At the r²SCAN level, a (110) film of AlN (about 11 Å thick, with In for the outermost Al) shows an electron affinity of 3.9 eV. At the PBE+D3(BJ) level, a neutral Se-on-S antisite (site 2 of 3) in WMoS3Se in P3m1 (24-atom cell) shows a mean outward shift of the defect site's first shell of neighbours of 0.025 Å and a largest shift of a host atom of 0.026 Å. At the PBEsol level, the Ta_Mo defect in a sheet of MoO3 (12.5% Ta-doped) shows a height between the outermost atoms of 6.356 Å, a mean distance from the doped site to its 5 nearest neighbours of 1.941 Å and a change in area per atom of 0.718 %. According to PBE, a NaRbHI(110) slab in P4mm (thickness t = 6.1 Å) has an electron affinity of 1.4 eV.